transition-state theory on r2SCAN+rVV10 gives the reaction Mo(CO)6 → Mo(CO)5* + CO* at a full inhibitor layer of bis(dimethylamino)dimethylsilane (bound by SiMe2(NMe2)2 → SiC4H12N* + C2H6N*; 1.3 per nm²) on clean (110) facet of W (supercell area 1.48 nm², p_gas = 10 Pa) (remark: not checked against measurements; from a constrained structure, not a true saddle; other bonds change too; the inhibitors move aside, over an unknown barrier; the rate leaves out the wait in a deeper state, so may be far too fast; the top may be a constrained point on the way into the layer; with estimated vibrations) an Arrhenius activation energy referenced to the adsorbed state at 250 °C of 0.10 eV, a log10(A / s⁻¹) for the reaction from the adsorbed state at 250 °C of 10.4, a log10 k_fwd (k_fwd in s⁻¹, adsorbed reactant) at 250 °C of 9.5, a log kb (base 10, backward reaction, s⁻¹) at 250 °C of -10.4 and a base-10 logarithm of the reactive sticking coefficient, 250 °C of -3.7.
transition-state theory on rev-vdW-DF2//r2SCAN+rVV10 predicts that the reaction O-H* + GaCl3 → O-GaCl2* + HCl at a full inhibitor layer of (dimethylamino)trimethylsilane (bound by SiMe3(NMe2) + H* → SiC3H9* + C2H7N; 2.7 per nm²), less one molecule per cell, on amorphous Al2O3 surface with an OH density of 7.2 nm⁻² (supercell area 1.11 nm², p_gas = 10 Pa) (remark: not checked against measurements; from a constrained structure, not a true saddle; one patch of a glass that a learned potential made; the slab has a lower form; the true top may be higher; with estimated vibrations) has an Arrhenius activation energy referenced to the adsorbed state at 250 °C of 1.23 eV, a log10 k_fwd (k_fwd in s⁻¹, adsorbed reactant) at 250 °C of 1.2 and a base-10 logarithm of the reactive sticking coefficient, 250 °C of -0.2.
transition-state theory on rev-vdW-DF2//r2SCAN+rVV10 predicts that the reaction O-H* + MoOF4 → O-MoOF3* + HF on amorphous SiO2 surface with an OH density of 4.1 nm⁻² (supercell area 1.45 nm², p_gas = 10 Pa) (remark: this method missed its lab check on sticking probabilities; one patch of a glass that a learned potential made; the slab has a lower form) has an Arrhenius activation energy referenced to the adsorbed state at 250 °C of 0.30 eV, a log10 k_fwd (k_fwd in s⁻¹, adsorbed reactant) at 250 °C of 9.5, a log kb (base 10, backward reaction, s⁻¹) at 250 °C of 11.9 and a base-10 logarithm of the reactive sticking coefficient, 250 °C of -0.7.
transition-state theory on r2SCAN+rVV10 gives the reaction O-H* + MoCl5 → O-MoCl4* + HCl at a full inhibitor layer of bis(dimethylamino)dimethylsilane (bound by SiMe2(NMe2)2 + H* → SiC4H12N* + C2H7N; 1.7 per nm²) on amorphous HfO2 with 6.7 OH per nm² (1.19 nm² cell, gas at 10 Pa) (remark: not checked against measurements; from a constrained structure, not a true saddle; one patch of a glass that a learned potential made; with estimated vibrations) an Arrhenius activation energy referenced to the adsorbed state at 400 °C of 0.17 eV, a log10(A / s⁻¹) for the reaction from the adsorbed state at 400 °C of 10.7, a log10 k_fwd (k_fwd in s⁻¹, adsorbed reactant) at 400 °C of 9.5 and a base-10 logarithm of the reactive sticking coefficient, 400 °C of -2.5.
transition-state theory on rev-vdW-DF2//r2SCAN+rVV10 gives the reaction Ru(EtCp)2 → C14H17Ru* + H* (by C-H scission; Ru(EtCp)2 = bis(ethylcyclopentadienyl)ruthenium) at a full inhibitor layer of CF3COOH (bound by CF3COOH → C2O2F3* + ½ H2; 6.3 per nm²) on clean (0001) facet of Ru (supercell area 1.57 nm², p_gas = 10 Pa) (remark: not checked against measurements; from a constrained structure, not a true saddle; the inhibitors move aside, over an unknown barrier; with estimated vibrations) an Arrhenius activation energy referenced to the adsorbed state at 250 °C of 4.48 eV, a log10 k_fwd (k_fwd in s⁻¹, adsorbed reactant) at 250 °C of -30.3 and a base-10 logarithm of the reactive sticking coefficient, 250 °C of -42.6.
transition-state theory on rev-vdW-DF2//r2SCAN+rVV10 predicts that the reaction Mo(MeCp)(CO)2(NO) → O* + C8H7MoNO2* (Mo(MeCp)(CO)2(NO) = dicarbonyl(methylcyclopentadienyl)(nitrosyl)molybdenum) at a full inhibitor layer of acetylacetone (enol) (bound by Hacac → C5H7O2* + ½ H2; 3.4 per nm²) on bare TiN(100) (1.78 nm² cell, gas at 10 Pa) (remark: not checked against measurements; its electronic state is in doubt; with estimated vibrations) has an Arrhenius activation energy referenced to the adsorbed state at 250 °C of 2.05 eV and a log10 k_fwd (k_fwd in s⁻¹, adsorbed reactant) at 250 °C of -9.2.
transition-state theory on HSE06-D3(BJ)//r2SCAN+rVV10 predicts that the reaction N-H* + Zr(NMe2)4 → N-Zr(NMe2)3* + HNMe2 (Zr(NMe2)4 = tetrakis(dimethylamido)zirconium) on amorphous Si3N4 with 4.3 NH2 and 4.3 NH per nm² (1.16 nm² cell, gas at 10 Pa) (remark: r2SCAN+rVV10 missed its lab check on sticking probabilities; crowded by its periodic images; its edge-sharing tetrahedra may be unusually reactive; one patch of a glass that a learned potential made; the slab has a lower form) has an Arrhenius activation energy referenced to the adsorbed state at 250 °C of 0.31 eV, a log10 k_fwd (k_fwd in s⁻¹, adsorbed reactant) at 250 °C of 7.5 and a base-10 logarithm of the reactive sticking coefficient, 250 °C of -1.7.
transition-state theory on r2SCAN+rVV10 gives the reaction O-H* + RuO4 → O-RuO3(OH)* on hydroxylated monoclinic ZrO2(-111), with 4.5 bridging OH per nm² (1.33 nm² cell, gas at 10 Pa) (remark: this method missed its lab check on sticking probabilities; includes a rearrangement of the surface) an Arrhenius activation energy referenced to the adsorbed state at 250 °C of 0.92 eV, a log10(A / s⁻¹) for the reaction from the adsorbed state at 250 °C of 13.2, a log10 k_fwd (k_fwd in s⁻¹, adsorbed reactant) at 250 °C of 4.4 and a log10(forward TOF / s⁻¹) at 250 °C, without the back reaction of 3.8.
transition-state theory on rev-vdW-DF2//r2SCAN+rVV10 predicts that the reaction RuCpEt(CO)2 → Ru(C5H5)Et(CO)* + CO* (RuCpEt(CO)2 = dicarbonyl(cyclopentadienyl)(ethyl)ruthenium) on clean (111) facet of Cu (supercell area 0.88 nm², p_gas = 10 Pa) (remark: this method missed its lab check on sticking probabilities) has an Arrhenius activation energy referenced to the adsorbed state at 250 °C of 0.42 eV, a log10 k_fwd (k_fwd in s⁻¹, adsorbed reactant) at 250 °C of 7.5, a log kb (base 10, backward reaction, s⁻¹) at 250 °C of 8.4 and a log10(forward TOF / s⁻¹) at 250 °C, without the back reaction of -0.2.
transition-state theory on rev-vdW-DF2//r2SCAN+rVV10 predicts that the reaction Zr(NMe2)4 → C8H23N4Zr* + H* (by C-H scission; Zr(NMe2)4 = tetrakis(dimethylamido)zirconium) on clean (0001) facet of Co (supercell area 0.84 nm², p_gas = 10 Pa) (remark: this method missed its lab check on sticking probabilities; crowded by its periodic images; with estimated vibrations) has an Arrhenius activation energy referenced to the adsorbed state at 250 °C of 0.56 eV, a log10 k_fwd (k_fwd in s⁻¹, adsorbed reactant) at 250 °C of 7.8, a log kb (base 10, backward reaction, s⁻¹) at 250 °C of 5.3 and a base-10 logarithm of the reactive sticking coefficient, 250 °C of 0.0.
transition-state theory on optB88-vdW//r2SCAN+rVV10 gives the reaction MoO2(acac)2 → C10H13MoO6* + H* (by C-H scission; MoO2(acac)2 = bis(acetylacetonato)dioxomolybdenum) at a full inhibitor layer of acetic acid (bound by AcOH → C2H3O* + O* + ½ H2; 3.9 per nm²), less one molecule per cell, on clean (110) facet of Mo (supercell area 1.54 nm², p_gas = 10 Pa) (remark: not checked against measurements; with estimated vibrations) an Arrhenius activation energy referenced to the adsorbed state at 250 °C of 1.06 eV, a log10 k_fwd (k_fwd in s⁻¹, adsorbed reactant) at 250 °C of 2.8 and a base-10 logarithm of the reactive sticking coefficient, 250 °C of 0.0.
transition-state theory on optB88-vdW//r2SCAN+rVV10 predicts that the reaction PH3 → PH2* + H* on H-terminated Ge(100)-(2×1), one H per surface dimer atom (supercell area 1.28 nm², p_gas = 10 Pa) (remark: r2SCAN+rVV10 missed its lab check on sticking probabilities) has an Arrhenius activation energy referenced to the adsorbed state at 250 °C of 1.20 eV, a log10 k_fwd (k_fwd in s⁻¹, adsorbed reactant) at 250 °C of 0.0, a log kb (base 10, backward reaction, s⁻¹) at 250 °C of 2.0 and a log10(forward TOF / s⁻¹) at 250 °C, without the back reaction of -8.1.